Within r2SCAN+rVV10, Ba3BiN (space group P63/mmc) is found to have a mean Bader charge (Ba) of 1.23 e, a mean Bader charge (Bi) of -1.89 e and a mean Bader charge (N) of -1.79 e. Within r2SCAN meta-GGA, O6PaPbW (space group P-31c) is found to have a mean Bader charge (Pb) of 1.52 e, a mean Bader charge (Pa) of 2.90 e, a mean Bader charge (W) of 2.83 e and a mean Bader charge (O) of -1.21 e. Within r2SCAN+rVV10, Cl12RaSb2 (space group P1) is found to have a mean Bader charge (Ra) of 1.70 e, a mean Bader charge (Sb) of 2.35 e and a mean Bader charge (Cl) of -0.53 e. Within r2SCAN meta-GGA, La5Pt4AuAl15 (space group I4mm) is found to have a mean Bader charge (La) of 1.48 e, a mean Bader charge (Pt) of -3.52 e, a mean Bader charge (Au) of -3.05 e and a mean Bader charge (Al) of 0.65 e. RhRu4Sc5 (space group P4/mmm) was studied in r2SCAN meta-GGA, where its mean Bader charge (Sc) equals 1.50 e, its mean Bader charge (Ru) equals -1.50 e and its mean Bader charge (Rh) equals -1.46 e. Within r2SCAN meta-GGA, Cd2MgYb (space group Fm-3m) is found to have a mean Bader charge (Yb) of 1.25 e, a mean Bader charge (Mg) of 1.42 e and a mean Bader charge (Cd) of -1.34 e. Within r2SCAN meta-GGA, Ga2LaPt2Sc (space group P-3m1) is found to have a mean Bader charge (La) of 1.63 e, a mean Bader charge (Sc) of 1.62 e, a mean Bader charge (Pt) of -1.69 e and a mean Bader charge (Ga) of 0.06 e. Within r2SCAN meta-GGA, AuNi3Sc4 (space group R-3m) is found to have a mean Bader charge (Sc) of 1.53 e, a mean Bader charge (Ni) of -1.42 e and a mean Bader charge (Au) of -1.87 e. Within r2SCAN meta-GGA, TlCd2NpO6 (space group R3) is found to have a mean Bader charge (Tl) of 0.85 e, a mean Bader charge (Cd) of 1.35 e, a mean Bader charge (Np) of 2.88 e and a mean Bader charge (O) of -1.07 e. Within r2SCAN meta-GGA, LaN4Sr2W (space group Pmn21) is found to have a mean Bader charge (Sr) of 1.43 e, a mean Bader charge (La) of 1.49 e, a mean Bader charge (W) of 2.36 e and a mean Bader charge (N) of -1.68 e. As2Co2EuO8 (space group R-3) was studied in r2SCAN+U, where its mean Bader charge (Eu) equals 1.71 e, its mean Bader charge (Co) equals 1.44 e, its mean Bader charge (As) equals 2.76 e and its mean Bader charge (O) equals -1.26 e. Within r2SCAN+rVV10, FeOTe (space group Pmma) is found to have a mean Bader charge (Fe) of 1.42 e, a mean Bader charge (O) of -1.29 e and a mean Bader charge (Te) of -0.13 e.